First-principles data

Q: What does r2SCAN give for the (110) surface of RbInP2O7 (P21/c) (ending in O over half a plane of Rb2O2 and Rb, from the bulk band edges)?
A: The conduction band minimum below the vacuum level is 2.16 eV.

Q: What does HSE06 give for the Mg<sub>2</sub>Si<sub>2</sub>AsP<sub>3</sub> (001) surface (C2, #5) (top layer half a layer of As, then Mg, from the bulk band edges)?
A: The conduction band minimum below the vacuum level is 3.26 eV.

Q: What does r2SCAN give for the KTlO (001) surface (C2/m, #12) (top layer Tl, then O, from the bulk band edges)?
A: The conduction band minimum below the vacuum level is 2.69 eV.

Q: What does HSE06 give for the BaMn<sub>2</sub>P<sub>2</sub> (103) surface (I4/mmm, #139) (top layer Mn, then P, from the bulk band edges)?
A: The conduction band minimum below the vacuum level is 2.85 eV.